Simulation summary

We ran HSE on Ag7Cu3 in C2/m, No. 12 (remark: doubtful: it includes the strain energy of another functional's geometry) and found that its formation energy is 0.04 eV/atom.
We ran TM on Li5AgO4 in C2/m, No. 12 (remark: doubtful: it includes the strain energy of another functional's geometry) and found that its formation energy is -1.53 eV/atom.
When NbV2C2 in R-3m, No. 166 is calculated with RPA@r2SCAN, the formation energy is -0.55 eV/atom.
When ordered Mg0.25Hg0.5Zn0.25S in R3m, No. 160 is calculated with WC, the formation energy is -0.79 eV/atom.
When RhCo6Pt in P-6m2, No. 187 is calculated with DFT-LDA, the formation energy is -0.01 eV/atom.
When ordered TiS1.5Se0.25Te0.25 in P3m1, No. 156 is calculated with HSE (remark: doubtful: it includes the strain energy of another functional's geometry), the formation energy is -1.34 eV/atom.
We ran revTPSS on Ti4PdCu in P4/mmm (remark: doubtful: it includes the strain energy of another functional's geometry) and found that its formation energy is -0.27 eV/atom.
We ran GGA-PBEsol on CaCuCl4 in I4/mcm, No. 140 and found that its formation energy is -1.44 eV/atom.